Simulation summary

formula	space group	theory	remark	formation enthalpy [eV per atom]
Fe6GaGe2	P-62m, No. 189	AM05	doubtful: it includes the strain energy of another functional's geometry	-0.1
NbHf2Se2Te4	P3m1	DFT (r2SCAN)	doubtful: it includes the strain energy of another functional's geometry	-0.8
Sc3InN2	P63/mmc, No. 194	PET-OMat-S (machine-learned potential)	-	-1.5
Zr6Sn3N2	C2/m, No. 12	DFT (r2SCAN)	-	-0.9
Li3PSe4	Pmn21, No. 31	DFT-PBEsol	-	-0.8
SrMgGa4	P-6m2, No. 187	DFT (LDA)	-	-0.4
Zr4TaC4	I4/m, No. 87	DFT-PBEsol	-	-0.8
Cs2Cd2PBi	P4mm, No. 99	DFT (r2SCAN)	-	-0.4
Cu2ZnPbSe4	I-42m, No. 121	vdW-DF-cx	-	-0.2
MgHg4SSe4	R3m, No. 160	mBEEF	doubtful: it includes the strain energy of another functional's geometry	-0.4
HfB12	Fm-3m, No. 225	PET-OMat-S (machine-learned potential)	-	-0.2
Li2ZnGeS4	Pmn21, No. 31	hybrid DFT (HSE06)	-	-1.0
Au2Ag3NiIn2	Amm2, No. 38	DFT (LDA)	doubtful: it includes the strain energy of another functional's geometry	0.0
CsKBi3	Fmmm	DFT (r2SCAN)	-	-0.4
NbV2Sn	Ama2, No. 40	MS1	doubtful: it includes the strain energy of another functional's geometry	-0.2
C14H12Ag2F6N4S4	P-1, No. 2	r2SCAN+rVV10	-	-0.4